CsNbCl$_{6}$ (cesium hexachloroniobate(V)) [R$\bar{3}$m, rhombohedral] / r2SCAN+rVV10 / E$_{form}$: -1.84 eV per atom
NiMnS2 [R-3m] / r2SCAN / E$_{form}$: -0.76 eV per atom